Calculated properties

Crystal & Space group & System & Functional & Result \\
\hline
NbTiC₂ & R3̄m & - & r²SCAN & density 6.39 g/cc; E_compound − E_competing phases 7 meV per atom; cohesive energy E_c 7.43 eV per atom; Fermi-level density of states 0.30 per eV per atom \\
CoNa₂F₄ & Pbam & (0 1 0) surface plane & r²SCAN & γ_surf 0.61 J/m² \\
Al5BO5 & R3 & - & r²SCAN & enthalpy of formation -2.34 eV per atom \\
In₄Rh₃Ru & Im3̄m & - & PBEsol & electrical resistivity of a square nanowire 8 nm wide at 300 K 44.0 uOhm cm \\
HfEr₂S₅ & C2/m & - & r2SCAN+rVV10 & κ_L along a at 300 K (BTE, r2SCAN) 4.60 W/(m·K); κ_lat,b (300 K, BTE, r2SCAN) 3.06 W/(m·K); lattice thermal conductivity along [001] at 300 K obtained by solving the BTE with r2SCAN force constants 2.29 W/(m·K); phonon MFP at 50% of cumulative κ_L at 300 K from the Boltzmann transport equation with r2SCAN 49.0 nm; directionally averaged lattice thermal conductivity κ_l at 300 K for a monoisotopic composition (Peierls–Boltzmann equation, r2SCAN) 3.23 W/(m·K); four-phonon scattering rate of heat-carrying phonons normalized to their total rate at 300 K (Boltzmann equation, r2SCAN functional) 5.0 % \\
B₂₂P₄S₃ & C2/m & - & r²SCAN & average volume per atom 10.0 A^3/atom \\
LiMoO3 & R3c & - & r2SCAN+rVV10, from the Fermi surface & mean plasma energy ħω_p 4.58 eV \\
CsNbMoTe4 & Pbcm & temperature: 300 & r²SCAN & lattice thermal conductivity along [001] at 300 K obtained by solving the BTE with r2SCAN force constants 2.51 W/(m·K) \\